| compound | space group | method | result |
|---|---|---|---|
| Ir4SiP | P4/mmm | PBEsol + SOC | superconducting energy gap 0.049 meV; London penetration length 31 nm; coherence length 2000 nm; electronic specific heat coefficient γ including electron-phonon enhancement 13 mJ/(K² mol of formula units); Fermi-level density of states g(E_F) summed over spin 0.68 per eV per atom; ħΩ_p 7.5 eV |
| FeB-type ThSi | - | DFT (r2SCAN) | superconducting energy gap 0.12 meV; relative spread of SC gap values 120 %; London penetration length 85 nm; coherence length 450 nm; electronic specific heat coefficient γ including electron-phonon enhancement 3.6 mJ/(K² mol of formula units); Fermi-level density of states g(E_F) summed over spin 0.52 per eV per atom |
| YPdZn | Pnma | DFT (r2SCAN) | superconducting energy gap 0.021 meV; London penetration length 56 nm; coherence length 3800 nm; electronic specific heat coefficient γ including electron-phonon enhancement 4.6 mJ/(K² mol of formula units); Fermi-level density of states g(E_F) summed over spin 0.47 per eV per atom; ħΩ_p 4.1 eV |
| Rh2Si | Pnma | DFT (r2SCAN) | superconducting energy gap 0.18 meV; relative spread of SC gap values 34 %; London penetration length 77 nm; coherence length 200 nm; electronic specific heat coefficient γ including electron-phonon enhancement 8.2 mJ/(K² mol of formula units); Fermi-level density of states g(E_F) summed over spin 0.78 per eV per atom |